Calculated properties

crystal	system	theory	remark	result
removal of one chlorine atom from an isolated WCl3Br2 molecule to leave WCl2Br2	-	B2GP-PLYP-D3(BJ)//ωB97X-D3(BJ)	not checked against measurements	D_0 2.85 eV
bare W(110)	reaction MoO2Cl2 → MoO2Cl2* (between the inhibitors) at a full inhibitor layer of butylphosphonic acid (bound by BuPO3H2 → PC4H10O3* + ½ H2; 5.4 per nm²), less one molecule per cell,, 1.48 nm² cell	optB88-vdW//r²SCAN+rVV10	not checked against measurements; the inhibitors move aside, over an unknown barrier; the reference layer relaxed to a lower form; the top may be a constrained point on the way into the layer	transition-state energy relative to the separated reactants -0.75 eV
V_O near the orthorhombic Hf0.5Zr0.5O2(100)/amorphous SiO2 interface	d = 5.8 Å from interface 2 into a-SiO2, local coordination 2 × Si	HISS	one site in one model; shallow levels aren't counted	stable charge q for EF at the VBM of orthorhombic Hf0.5Zr0.5O2 2 e; stable charge state with the Fermi level at the CBM of orthorhombic Hf0.5Zr0.5O2 0.00 e
dissociative attachment process e + AlBr3 → Br + AlBr2⁻ in the gas phase	-	ωB97M-V//ωB97X-D3(BJ)	not checked against measurements	thermochemical onset at 0 K 1.59 eV